formula, symmetry, system, method, remark, result
clean monoclinic ZrO2(-111) slab, -, "C atom (bonded to H, C and 2 Co) of intact adsorbed dicobalt hexacarbonyl tert-butylacetylene, θ = 0.75 nm⁻²", r2SCAN ΔSCF on r2SCAN+rVV10 geometries, "not checked against measurements; at best metastable, as a reacted form is lower", "initial-state part of the C 1s shift (relative to C bonded to H, C and 2 Co in gaseous CCTBA) -0.52 eV"
bare AlN(10-10) surface, -, "surface N atom (bonded to 3 Al, and to W of the adsorbate; 0.1 Å above the adsorbate-free surface's top heavy atom; one of 2 alike) beside reacted W(NtBu)2(NMe2)2 (split into C10H24N3W (on Al and N) and C2H6N (on Al)), θ = 0.59 nm⁻²", HSE06 ΔSCF on r2SCAN+rVV10 geometries, "its lab check passed, but had no case like this; other products may be lower", BE(N 1s) relative to E_vac of the surface prior to adsorption (single-line experimental calibration) 401.34 eV; N 1s binding energy shift relative to the substrate peak 0.22 eV
Ga DB (As_2O back-bonded) near Al2O3/GaAs(001) with Ga termination, -, "0.8 Å into the GaAs from interface 1, the upper cation-terminated (001) face of GaAs against Al2O3, total charge 0, reaction: among the atoms of Ga• + HF, a step that breaks As-Ga, Al-O and F-H and forms Al-F", LC-ωPBE, one path at one site in one model; an end point may not be fully relaxed; not checked against measurements, EFS − EIS -1.18 eV
"Ca/Ti co-substituted GaN in the layered hexagonal phase, kept flat, with cation-site fractions of 8.33% and 8.33%, respectively", -, "in-plane cell vectors of the wurtzite phase's (0001) plane scaled by -2% biaxial strain, one special quasi-random Ga40Ca4Ti4N48 cell", HSE06 on r2SCAN+rVV10 geometries, not checked against measurements, film energy relative to the wurtzite-type film 568.2 meV per formula unit
hexagonal La2O3, P-3m1, "Cu on the La site, spin state with total moment 0 μB for defect charge 0 and 1 μB for defect charge -1", DD-r2SCAN, it has rearranged away from the named sites, generalised configuration coordinate offset ΔQ between the 0 and -1 charge states 2.45 amu^½ Å; peak atomic displacement for the 0/-1 charge-state pair 0.27 angstrom
pristine Ru(0001) slab, -, "band of the rock of CH3 bonded to N (the lower in wavenumber of 2 such; one mode per cell) at the reacting site after the step NMe2* → MeN=CH2* + H* (earlier: NMe2 is adsorbed alone), 1.0 nm² surface cell", rev-vdW-DF2, not checked against measurements; the product may have lower forms, infrared band strength per cell for out-of-plane polarisation 0.0 km/mol
gaseous BH, -, name: boron monohydride, binary-encounter-Bethe (BEB) theory on G0W0 levels//ωB97X-D3(BJ), not checked against measurements, total ionization cross section at an incident electron energy of 70 eV 2.85 Å²; total ionization cross section at an incident electron energy of 100 eV 2.64 Å²; total ionization cross section at an incident electron energy of 200 eV 1.94 Å²; total ionization cross section at an incident electron energy of 500 eV 1.08 Å²; total ionization cross section at an incident electron energy of 1000 eV 0.643 Å²
amorphous indium-gallium oxide (1:2 In:Ga), -, "O atom (bonded to 1 In and 3 Ga; 2.56 Å from the defect) at interstitial H (charge -1; as H on metal; nearest metals Ga at 1.7 Å, In at 1.9 Å, Ga at 3.0 Å, Ga at 3.3 Å and In at 3.3 Å)", r2SCAN, "not checked against measurements; a learned potential made the glass; usually not the lowest form at this charge; without the cell's charged background, about 0.2 eV higher per unit of positive charge; with the core hole its sign may differ", "initial-state O 1s binding energy relative to the average for oxygen in the defect-free film 0.71 eV; initial-state contribution to the O 1s binding energy shift, referenced to the same atom with no defect present -0.35 eV"